DFT results

[r2SCAN on HSE06 geometries] monoclinic ZrO2 [P2_1/c, monoclinic], Sr_Zr–Ta_Zr, charge -2, spin 1/2, about C1 symmetry, nucleus: Zr with 7 O at 1.99 to 2.32 Å, 3.92 Å from the atom with the most spin (remark: hardly checked against measurements for such a metal; the isotropic part is numerically unsure by about 3 MHz; the isotropic part lacks core polarization; in a test radical the isotropic part was over 25% off the all-electron value): isotropic ⁹¹Zr hyperfine coupling a = 7.67 MHz